| formula | symmetry | system | functional | remark | result |
|---|---|---|---|---|---|
| a-SiO<sub>2</sub> with an OH site density of 4.1 sites/nm² | - | reaction O-H* + AlMe3 → O-AlMe2* + CH4 (AlMe3 = trimethylaluminium) at a full inhibitor layer of acetic acid (bound by AcOH + OH* → C2H3O2* + H2O; 3.4 per nm²), in-plane cell area 1.45 nm², pressure of the gas 10 Pa | transition-state theory on rev-vdW-DF2//r²SCAN+rVV10 | not checked against measurements; one patch of a glass that a learned potential made; the slab has a lower form; with estimated vibrations | log10 of the net rate per site in s⁻¹, ignoring competing reactions (150 °C) -1.2; log10 of the net rate per site in s⁻¹, ignoring competing reactions (250 °C) -1.2; log10 of the net rate per site in s⁻¹, ignoring competing reactions (350 °C) -1.3 |
| Zn occupying Ti sites at the (011) twin plane in C54 TiSi<sub>2</sub> | - | 3.53 solutes/nm², a < b < c setting | LAK + Landauer transport | the same calculation in r2SCAN missed its lab check on pure metals' clean boundaries; may not be converged | specific resistance added to the clean boundary's 2 fΩ m²; specific resistance 2.82 fΩ m²; mean electron reflection probability 63.4 %; Landauer conductance per area 0.2251 ×10¹⁵ S/m² |
| interstitial hydrogen in low-density amorphous InGaZnO<sub>4</sub> (4.75 g/cm³) | - | realization no. 2 of the 168-atom cell, electron chemical potential at the CBM, atomic reference ½H<sub>2</sub> | HISS | a learned potential made the glass; the activation energy is too high, to judge by measurements | lowest formation energy plus long-range migration barrier (charge +1) 1.13 eV |
| aqueous oxidation of the Si-P bond of SiH2(OH)-PH2 (a cluster model of phosphorus-doped silicon) by HO2⁻ | - | reactants plus 3 explicit H2O, etchant conc. 1 M, multistep oxidative route | ωB97M-V/SMD//B3LYP-D4 | this method missed its lab check | Gibbs energy barrier at 25 °C (largest rise from the reactants or any minimum reached first) 47.8 kJ/mol; log10 of the Eyring rate per bond in s⁻¹ (25 °C, 1 mol/L of etchant) 4.4; log10 of the second-order Eyring rate constant per bond in L mol⁻¹ s⁻¹ (25 °C, dilute limit) 6.9 |
| silicon (Si) | Fd-3m | Mg on Si's site at the Frank partial of interstitial type, Burgers vector 1/3⟨111⟩, line along ⟨110⟩, fault plane (111), core structure: 5/7 ring, with every atom fourfold, one defect per 15.4 Å of line | r²SCAN | not checked against measurements | transition level above the bulk valence band (+1/0, in the bulk) 0.08 eV; transition level above the bulk valence band (0/-1, in the bulk) 0.28 eV; transition level above the bulk valence band (-1/-2, in the bulk) 0.60 eV |
| elementary step SiH<sub>2</sub>N(CH<sub>3</sub>)<sub>2</sub>* + * → SiHN(CH<sub>3</sub>)<sub>2</sub>* + H* on W(110) | - | - | harmonic transition-state theory on rev-vdW-DF2 | this method missed its lab check on barriers | log10 of the backward rate constant in s⁻¹ (300 °C, per site at unit coverages) 10.0 |
| one Sb atom on free-standing pristine monolayer 1H-NbS2 | - | - | rev-vdW-DF2 | not checked against measurements | barrier to pass through the sheet from where it lands 5.05 eV |
| H transfer from adsorbed CH<sub>3</sub>CH<sub>2</sub>CH<sub>3</sub> to the Mo/Si-terminated tetragonal MoSi<sub>2</sub>(110) surface to give CH<sub>3</sub>CHCH<sub>3</sub>* and H* | - | - | RPBE//rev-vdW-DF2 | the reactant is unbound in this method, so this means little | activation barrier from the adsorbed reactant 1.28 eV |
| 3-atom Rh cluster on clean W<sub>2</sub>N(001) in the tetragonal β-Mo<sub>2</sub>N structure type | - | lowest-energy motif found, surface reactions not excluded | GGA-PBEsol | it reacts with the surface, and a lower structure may well be missing; the surface is metastable, as it has a lower form | shortest Rh-Rh distance within the cluster 2.62 Å; shortest distance to a surface N atom 1.97 Å; net Bader charge on the cluster -1.16 e; net Hirshfeld spin moment on the cluster 0.0 μB; adhesion energy against the free cluster frozen in this shape (positive if bound) 14.88 eV |
| Al<sub>2</sub>O<sub>3</sub> (amorphous, 7.2 surface OH per nm²) | - | Cl atom (bonded to W; one of 4 alike) of intact adsorbed WOCl4, adsorption density 0.90 nm⁻² | HSE06 ΔSCF on r²SCAN+rVV10 geometries | not checked against measurements; one small patch, and a learned potential made the glass; the surface is metastable, as it has a lower form; a bond of the surface opens | core-level Cl 2p3/2 binding-energy shift (relative to Cl bonded to W in gaseous WOCl4) -1.84 eV |
| defect complex V_O + 2 H near the heterointerface of an amorphous Al<sub>2</sub>O<sub>3</sub> film on amorphous InGaZnO<sub>4</sub> | - | 0.6 Å into the a-Al<sub>2</sub>O<sub>3</sub> from interface 1 | r²SCAN | one site in one model; a lower structure may be missing; not checked against measurements | binding energy (positive if bound) relative to 2 free H atoms (charge +2 before and after) 4.59 eV |
| SiCl<sub>3</sub>I* dissociation to SiCl<sub>3</sub>* + I* on Si-terminated PtSi(011) (cell axes ordered b < a < c) | - | - | optB88-vdW//rev-vdW-DF2 | the same calculation in rev-vdW-DF2 missed its lab check | activation barrier from the adsorbed reactant 0.45 eV; energy of the transition state relative to the gas-phase reactant -0.15 eV |